Simulation summary

We ran DFT-PBEsol on α-Zr (P63/mmc) (+2% uniaxial strain along [11-20], other dimensions held) and found that its DOS within ~0.2 eV of EF is 1.038 states/eV per atom, its average Fermi velocity is 3.272 10⁵ m/s, its strain energy Es is 3.628 meV per atom and its uniaxial normal stress (compression negative) is 2.661 GPa. We ran DFT (LDA) on Ta2Nb2AsBi3 (C2) and found that its DOS within ~0.2 eV of EF is 0.277 states/eV per atom. We ran DFT-PBEsol on Pd4Se (P-421c) (+0.5% biaxial strain in the (001) plane) and found that its DOS within ~0.2 eV of EF is 0.466 states/eV per atom, its strain energy Es is 0.295 meV per atom and its average in-plane stress (tensile positive) is 0.751 GPa. When ordered NiGe0.5Si0.5 (Pmn21) ([100] axis strained by -3.6%, remaining dimensions unchanged) is calculated with DFT-PBE, the DOS within ~0.2 eV of EF is 0.318 states/eV per atom, the strain energy Es is 10.95 meV per atom and the uniaxial normal stress (compression negative) is -7.003 GPa. When Cu2PtNiAl4 (P4/mmm) is calculated with revPBE, the DOS within ~0.2 eV of EF is 0.228 states/eV per atom. We ran DFT-PBE on Mn2AlAs3 (P-6m2) (under 3 GPa pressure) and found that its DOS within ~0.2 eV of EF is 0.739 states/eV per atom, its spin polarization near EF is -29.24 % and its largest local spin magnetic moment μ_spin is 2.644 μB. When ordered Ta0.5Nb0.5HfSi2 (Pmmm) is calculated with vdW-DF-cx, the DOS within ~0.2 eV of EF is 0.467 states/eV per atom. When rock-salt SnAs (Fm-3m) is calculated with DFT-PBEsol (remark: doubtful), the DOS within ~0.2 eV of EF is 0.329 states/eV per atom. We ran PBE+D3(BJ) on HfSe2 (P63/mmc) (remark: doubtful) and found that its DOS within ~0.2 eV of EF is 0.153 states/eV per atom. We ran DFT (r2SCAN) on LuS (F-43m) and found that its DOS within ~0.2 eV of EF is 0.445 states/eV per atom, its average Fermi velocity is 6.411 10⁵ m/s and its ΔE relative to the B1 phase is 381.3 meV per atom. When W2MoCrC4 (Pmm2) (-1.5% biaxial strain in the (001) plane, other dimensions held) is calculated with DFT-PBEsol, the DOS within ~0.2 eV of EF is 0.212 states/eV per atom, the strain energy Es is 14.14 meV per atom and the average in-plane stress (tensile positive) is -15.74 GPa. We ran DFT-PBEsol on HfNbAl6 (C2/m) and found that its DOS within ~0.2 eV of EF is 0.270 states/eV per atom. When MnAs (P63/mmc) (P63/mmc before relaxation) is calculated with DFT-PBEsol, the DOS within ~0.2 eV of EF is 0.728 states/eV per atom, the average Fermi velocity is 3.376 10⁵ m/s, the spin polarization near EF is -15.87 %, the largest local spin magnetic moment μ_spin is 2.410 μB and the total energy with respect to the Pnma structure is 95.28 meV per atom. Measurements on it find an ordered moment of 2.7 μB (powder, for Mn, 293 K, form factor extrapolated to H = 0, neutron diffraction). We ran DFT (LDA) on TiNb3Li4 (Im-3m) and found that its DOS within ~0.2 eV of EF is 0.531 states/eV per atom. We ran DFT-PBE on Ag3Cu3Sn2 (Pm) (uniaxially strained by +1% along [100]) (remark: doubtful: the k-mesh, or the interpolation on it, may be too coarse) and found that its DOS within ~0.2 eV of EF is 0.258 states/eV per atom. We ran DFT-PBE on C11b Ti2Pd and found that its DOS within ~0.2 eV of EF is 0.660 states/eV per atom and its average Fermi velocity is 4.042 10⁵ m/s. When AlCu (R-3m) (uniaxially strained by +1.2% along [0001]) is calculated with rSCAN, the DOS within ~0.2 eV of EF is 0.289 states/eV per atom and the average Fermi velocity is 9.696 10⁵ m/s. When millerite (NiS) (R3m) is calculated with WC, the DOS within ~0.2 eV of EF is 0.479 states/eV per atom. We ran DFT-PBEsol on HfZrPdAl (F-43m) and found that its DOS within ~0.2 eV of EF is 1.555 states/eV per atom and its average Fermi velocity is 2.278 10⁵ m/s. We ran DFT-PBEsol on Ni3As (P63/mmc) and found that its DOS within ~0.2 eV of EF is 0.899 states/eV per atom. When β1-NiZn (uniaxially strained by -1% along [110]) is calculated with DFT-PBE, the DOS within ~0.2 eV of EF is 0.319 states/eV per atom, the strain energy Es is 0.414 meV per atom and the uniaxial normal stress (compression negative) is -0.992 GPa. When NbW2Mo2 (Fmm2) is calculated with rSCAN, the DOS within ~0.2 eV of EF is 0.448 states/eV per atom. We ran PBE+D3(BJ) on CaCdGe (P-62m) and found that its DOS within ~0.2 eV of EF is 0.109 states/eV per atom. We ran vdW-DF-cx on SrTiNi2Bi2 (R3m) (remark: doubtful) and found that its DOS within ~0.2 eV of EF is 0.235 states/eV per atom. When ordered Hf0.5Zr0.5 (P-3m1) (fixed ZrTi cell) is calculated with optB86b-vdW, the DOS within ~0.2 eV of EF is 0.877 states/eV per atom and the average Fermi velocity is 3.468 10⁵ m/s. When TiTaSi4 (F222) is calculated with DFT-PBE, the DOS within ~0.2 eV of EF is 0.264 states/eV per atom. We ran DFT-PBE on CdIn (Pmmn) and found that its DOS within ~0.2 eV of EF is 0.429 states/eV per atom. We ran PBE+SOC on YPt5 (P6/mmm) and found that its DOS within ~0.2 eV of EF is 0.709 states/eV per atom. When TaSiC2 (R3m) is calculated with DFT-PBE, the DOS within ~0.2 eV of EF is 0.380 states/eV per atom and the average Fermi velocity is 3.755 10⁵ m/s. When V2O5 (I4/mmm) is calculated with DFT-PBE, the DOS within ~0.2 eV of EF is 0.311 states/eV per atom. When TiTaCo6 (P4/mmm) (+3% biaxial strain parallel to (100)) is calculated with DFT (LDA), the DOS within ~0.2 eV of EF is 1.384 states/eV per atom, the spin polarization near EF is -11.00 % and the largest local spin magnetic moment μ_spin is 0.322 μB. We ran DFT-PBE on TiTaN (Cmmm) and found that its DOS within ~0.2 eV of EF is 0.554 states/eV per atom.